Calculated properties

MACE-MPA-0 (machine-learned potential) run on UCo₂Ni₂Pb (Imm2) finished: heat of formation = 0.02 eV/atom
r2SCAN run on Mg₅ZnS₂Te₄ (Cm) finished: heat of formation = -1.12 eV/atom
MS2 run on W₃Al (P4/mmm) (remark: doubtful: it includes the strain energy of another functional's geometry) finished: heat of formation = 0.16 eV/atom
WC run on Ge₅Se₅S (Cm) (remark: doubtful: it includes the strain energy of another functional's geometry) finished: heat of formation = -0.24 eV/atom
PBEsol run on ordered In₀.₆Al₀.₄Sb (C2/m) finished: heat of formation = 0.01 eV/atom
WC run on TaAg₆Sb (P4/mmm) (remark: doubtful: it includes the strain energy of another functional's geometry) finished: heat of formation = 0.27 eV/atom
LDA run on InTlH₆ (Fm-3m) (remark: doubtful: it includes the strain energy of another functional's geometry) finished: heat of formation = 0.32 eV/atom
r2SCAN run on Cd₆Se₅Te (P-3m1) finished: heat of formation = -0.59 eV/atom
r2SCAN-L run on Mn₅Co (P-62m) (remark: doubtful: it includes the strain energy of another functional's geometry) finished: heat of formation = 0.11 eV/atom
PBEsol run on MgAg2GeSe4 (I-42m) finished: heat of formation = -0.40 eV/atom
PET-OMat-S (machine-learned potential) run on Gd₂Ni₈PbGe (Immm) finished: heat of formation = -0.33 eV/atom
HSE06 run on MgHg₂SSe₂ (Cmc2₁) (remark: doubtful: it includes the strain energy of another functional's geometry) finished: heat of formation = -0.67 eV/atom
RPA@PBEsol run on CoFe2Si (Fm-3m) (remark: doubtful: it includes the strain energy of another functional's geometry) finished: heat of formation = -0.15 eV/atom
MS2 run on ordered Cd₀.₂₅Hg₀.₇₅S₀.₅Te₀.₅ (R3m) (remark: doubtful: it includes the strain energy of another functional's geometry) finished: heat of formation = -0.16 eV/atom
PBEsol run on K2TlAs (Amm2) finished: heat of formation = -0.28 eV/atom
SG4 run on LaY₂ScP₄ (Imma), Imma-type order, 62% pairs of dissimilar atoms (remark: doubtful: it includes the strain energy of another functional's geometry) finished: heat of formation = -1.51 eV/atom